DFT results

PBEsol gives MgBe7 in P-6m2 (remark: doubtful: the cell and its end members may not have kept one structure) a mixing enthalpy (reference states: Be and Mg, both in space group P63/mmc) of 255.8 meV/atom.